- silanol-terminated SiO₂(101) in the α-cristobalite structure, α_OH = 4.9 OH/nm² (single silanols only), reaction O-WCl4* + ZnEt2 → O-WEtCl3* + ZnEtCl (ligand swap with a co-reactant; following O-H* + WCl5 → O-WCl4* + HCl; the grafted W is bonded to one O and one OH of the surface), 1.63 nm² supercell: HSE06-D3(BJ)//r²SCAN+rVV10 with a ωB97M-V cluster correction (remark: not checked against measurements) activation barrier relative to the adsorbed state 0.30 eV, transition-state energy relative to the separated reactants -0.51 eV, reverse activation energy from the adsorbed products 1.14 eV, overall kinetic barrier for reaction and desorption (largest cumulative climb between any state and a later one) 0.84 eV